NiMnO2 (space group #166)
functional: GGA-PBE
largest atomic magnetic moment: 3.86 Bohr magnetons
net magnetization: 0.00 T

Mn3Co6Ge2Si (space group #71)
functional: r²SCAN
formation energy: -0.34 eV atom⁻¹

IO3 (space group #12)
functional: r²SCAN+D3
calculated bandgap energy: 2.48 eV

NdAlH6 (space group #148)
functional: r²SCAN
atomic volume: 9.1 Å³ per atom